formula, symmetry, system, method, remark, result
MgLa3Pt2AuIn2(110) slab, "Amm2, No. 38", 8.0 Å slab, EV93, -, density of states within about 0.2 eV of the Fermi energy 0.754 states/eV per atom
ZrNi6Pt2, "Immm, No. 71", -, PBEsol+DMFT, -, highest long-lived on-site d-electron moment in the paramagnetic (PM) phase 0.207 μB; highest instantaneous on-site magnetic moment of the d electrons 1.038 μB; mass enhancement m*/m 1.700
BaCu2In(10-10) slab, "P63/mmc, No. 194", 7.8 Å slab, r²SCAN, doubtful, density of states within about 0.2 eV of the Fermi energy 0.464 states/eV per atom
SrMgZnSb2O8, "P3, No. 143", -, HSE, -, cell volume per atom 17.4 Å³ per atom
Ti2InN, P63/mmc, -, PBEsol+DMFT, -, highest long-lived on-site d-electron moment in the paramagnetic (PM) phase 0.108 μB; highest instantaneous on-site magnetic moment of the d electrons 1.562 μB
PtAu(001) slab, "P4/nmm, No. 129", 8.1 Å slab, PET-OMat-S (machine-learned potential), -, surface energy 0.97 J/m^2
MnNi4Si2Ge4, "I-42m, No. 121", -, HSE, doubtful: it includes the strain energy of another functional's geometry, enthalpy of mixing ΔH_mix from the I-42m end members MnNi4Ge6 and MnNi4Si6 -8.825 meV/atom
BaCoO3, "R-3m, No. 166", "Co-site Mn (site 1 of 2), site fraction 1/6", HSE03, -, total magnetic moment per cell 8 μB; max. atomic spin moment ms 2.695 μB
FeCoPt(110) slab, "I4mm, No. 107", 9.5 Å slab, GGA-PBEsol, -, mean distance to the closest neighbouring atom 2.427 Å; slab thickness between the outermost nuclei 7.592 Å; minimum interatomic distance 2.307 Å
TaCoAl2, "P4/mmm, No. 123", -, HSE, -, calculated E_gap 0.00 eV
Fe3Ga, "Pm-3n, No. 223", "Fe-site Co, site fraction 1/24", GGA-PBEsol, -, energy of substitution -0.02 eV
In6GaNAs6, "P1, No. 1", "neutral As-on-In antisite defect (site 3 of 6), 42-atom simulation cell, with respect to the elemental phases", MACE-MPA-0+D3(BJ) (machine-learned potential), -, formation enthalpy 1.34 eV
D022 VAl3, "I4/mmm, No. 139", -, DFT-LDA, -, density of states within about 0.4 eV of the Fermi energy 0.306 states/eV per atom
ordered In0.2Ga0.2Al0.6Sb, "R3m, No. 160", -, MACE-MPA-0 (machine-learned potential), -, VRH shear modulus G 22.97 GPa; modulus of elasticity (Hill average) 59.46 GPa; elastic stiffness c11 83.85 GPa; elastic stiffness c12 32.38 GPa; elastic stiffness c13 27.39 GPa; elastic stiffness c33 91.05 GPa
Li2TlCl3(010) slab, "Immm, No. 71", 5.1 Å slab, HISS, -, calculated direct band gap 5.965 eV
Sr3MnN3(0001) slab, "P63/m, No. 176", 10.4 Å slab, HISS, -, max. atomic spin moment ms 1.758 μB
Cu2CdSnS3Se, "Cm, No. 8", -, HSE, -, calculated HOMO-LUMO gap 1.005 eV
Pt4CuSe8, "R-3m, No. 166", -, r²SCAN, -, cell length a 7.416 Å; c lattice constant 17.91 Å
ordered Sc0.625In0.375N, "Cmmm, No. 65", "neutral Sc-on-In antisite defect (site 3 of 3), 32-atom simulation cell, with respect to the elemental phases", PET-MAD-S 1.6+D3(BJ) (machine-learned potential), -, formation enthalpy -4.70 eV
TiRuRhAl(110) slab, "F-43m, No. 216", 8.5 Å slab, GGA-PBEsol, -, work function Φ 4.56 eV
Ag2ZnSiO4, I-4, -, DFT-LDA, doubtful: it includes the strain energy of another functional's geometry, formation energy -1.64 eV per atom
Hf8Ti4Os3Ru, "I4/mmm, No. 139", -, GGA-PBEsol, -, density of states within about 0.4 eV of the Fermi energy 1.137 states/eV per atom
ordered In0.125Ga0.375Al0.5Se, "P3m1, No. 156", "neutral Ga-on-Se antisite defect (site 5 of 8), 48-atom supercell", GAM, -, total magnetic moment per cell 1 μB; max. atomic spin moment ms 0.151 μB
La2RuAgC, "P4/mmm, No. 123", "Ag-site Cd, site fraction 1/6", PET-MAD-S 1.6 (machine-learned potential), -, energy of substitution -0.23 eV